YHgPb intermetallic (P-62m) / r²SCAN / mass per unit volume: 10.25 g/cm³ / cohesive energy: 2.86 eV/atom / D(EF): 0.568 per eV per atom
CaFe2P2 (I4/mmm) / PBEsol / total magnetic moment per atom: 0.00 Bohr magnetons per atom
CsHfF5 (Pnma) / r²SCAN / V/N: 19.3 A^3/atom
Ba2OCN2 (R-3m) / HSE06+D3 / calculated direct band gap: 3.77 eV / mass per unit volume: 4.64 g/cm³ / ΔE vs. competing phases: 37 meV per atom
CsGe3NbO9 (R32) / r²SCAN / ion-clamped dielectric constant: 2.82 / min. optical phonon freq. (Γ point): -55 cm⁻¹ / highest zone-centre vibrational frequency including the LO shift: 958 cm⁻¹
BaNF (C2/m) / r²SCAN / V/N: 19.1 A^3/atom
NaSc4Se5 (sodium scandium selenide) (P6_3/mmc) / r²SCAN+rVV10 / total magnetic moment per atom: 0.00 Bohr magnetons per atom
K2Cd2SnSb (potassium cadmium tin antimonide) (P-6m2) / r²SCAN (remark: the magnetic order is undecided) / largest atomic magnetic moment: 0.13 Bohr magnetons / net magnetization: 0.03 T / absolute spin polarisation at the Fermi level: 53 %
SiCH2Cl2 (Cc) / r²SCAN+rVV10 / mass per unit volume: 1.95 g/cm³ / ΔE vs. competing phases: -11 meV per atom / cohesive energy: 4.10 eV/atom
Zn3WN4 (zinc tungsten nitride) (I-42m) / r²SCAN / ε∞ (r2SCAN): 6.47
Cu2Se (cuprous selenide) (P4_32_12) / r²SCAN+rVV10 / mass per unit volume: 7.10 g/cm³ / cohesive energy: 3.74 eV/atom; vs measured: Cu2Se (berzelianite, Fm-3m): density = 6.835 g/cm³ (X-ray); Cu2Se (phase not stated): cohesive energy = 3.34 eV per atom (heats of formation)
ZnAl2 intermetallic (Pnma) / r²SCAN / mass per unit volume: 4.24 g/cm³ / ΔE vs. competing phases: 43 meV per atom / cohesive energy: 2.84 eV/atom / D(EF): 0.34 per eV per atom